chalcopyrite CdSnAs<sub>2</sub>, uniaxially strained by +3% along [110] by GGA-PBEsol → lowest optical phonon at the zone centre (negative if imaginary) 40.89 cm⁻¹
tetragonal ZrRuCoP<sub>2</sub> (space group I-4m2) by HSE → density of states within about 0.2 eV of the Fermi level 0.293 states/eV per atom
2-MnP<sub>4</sub> by r²SCAN → lowest optical phonon at the zone centre (negative if imaginary) 173.1 cm⁻¹
FeB-type TiSi, +0.5% (001) biaxial strain by LAK → theoretical band gap 0.0 eV; vs experiment: unstrained TiSi (Pnma): band gap = 0 eV (metallic, no gap)
orthorhombic HfZrO<sub>4</sub> (space group Cmmm), at p = 12 GPa by GGA-PBEsol → volume 12 Å³/atom
orthorhombic LiAlSi<sub>2</sub>O<sub>6</sub> (space group C222) by vdW-DF-cx (remark: doubtful: it includes the strain energy of another functional's geometry) → formation energy -2.8 eV/atom; vs experiment: Li2Al2Si4O12 (phase not stated): formation enthalpy = -6036.7 kJ/mol (298 K)
zinc-blende SiGe (space group F-43m), at 4.5 GPa by GFN1-xTB (tight binding) → volume 22 Å³/atom
tetragonal NiNbAl<sub>2</sub> (space group P4/mmm) by DFT-LDA → formation energy -0.4 eV/atom
tetragonal WPd<sub>6</sub>Zn (space group P4/mmm) by GGA-PBEsol (remark: without LO-TO splitting) → highest zone-center phonon frequency 230 cm-1
tetragonal NaAgPo (space group P4/nmm) by r²SCAN → formation energy -0.5 eV/atom
rhombohedral AgAl<sub>4</sub>Si (space group R-3m) by HSE (remark: doubtful: it includes the strain energy of another functional's geometry) → formation energy 0.1 eV/atom
tetragonal TaRu<sub>2</sub> (space group I4/mmm) by PBEsol+DMFT → theoretical band gap 0.0 eV